DFT results

Within r²SCAN+rVV10, the polar orthorhombic Pca21 phase of ZrO<sub>2</sub> codoped with nitrogen on 1.56% and hydrogen on 1.56% of the anion sites (stress-free, Zr32O62NH cell, single domain, axis 1 the long one and 3 along the polarization as counted from fluorite) is found to have a piezoelectric tensor component e33 at fixed internal coordinates of 0.65 C m⁻², an internal-strain part of the piezoelectric stress constant e33 of -2.10 C m⁻² and a clamped-ion C33 of 423 GPa.